DFT (PBEsol) gives CaPtGa2Sn (Fmm2) a mean atomic volume of 20.9 Å^3/atom. PET-MAD-S 1.6+D3(BJ) (machine-learned potential) gives ordered Cd₀.₂₅Hg₀.₂₅Zn₀.₅Se (Cm, #8) a mean atomic volume of 25.4 Å^3/atom. DFT (PBEsol) predicts that ordered Mg₀.₂₅Zn₀.₇₅O (Amm2, #38) has a mean atomic volume of 12.3 Å^3/atom. DFT (PBEsol) predicts that RuRhAl (Cmcm, #63) has a mean atomic volume of 13.7 Å^3/atom.